DFT results

crystal & space group & method & remark & result \\
\hline
La3NiGa & C2/m & r2SCAN & - & modulus of rigidity (G) 13 GPa; Young's modulus 36 GPa \\
monoclinic Cu$_{2}$TeSe$_{2}$(112) surface & C2/m, No. 12 & r²SCAN+rVV10 & - & E$_{vac}$ − E$_{F}$ 5.00 eV \\
tetragonal BiNiO$_{4}$ & I4$_{1}$md, No. 109 & r²SCAN+U & - & MFP above which phonons contribute half of κ$_{L}$ at room temperature from the Boltzmann transport equation with r²SCAN+U 35.9 nm; r2SCAN+U BTE 4ph share of heat-carrying phonon scattering at room temperature 6.0 %; Δκ$_{lat}$/κ$_{lat}$ on full isotopic enrichment of every element (r2SCAN+U, 300 K) 0.43 % \\
hexagonal CeAuCd & P$\bar{6}$2m, No. 189 & r2SCAN & the magnetic order is undecided & net spin moment 0.40 Bohr magnetons per atom \\